Simulation summary

Formula  Symmetry  System  Theory  Remark  Nearest Br–Ti separation [Å]  Nearest Br–Al separation [Å]  Br–vacancy distance (vacancy on the nearest ideal Al site) [Å]
TiAl  P4/mmm  Br trapped at a vacancy of Al, Br next to 8 Ti and 4 Al  r²SCAN  run without spin, though r2SCAN would give the crystal moments  2.72  2.97  0.25